First-principles data

WSi2N4/In2Se3-tet bilayer
functional: r²SCAN+rVV10 with HSE06 band edges
remark: this method failed a lab check: barrier for holes
VBM of In2Se3-tet relative to WSi2N4: 0.211 eV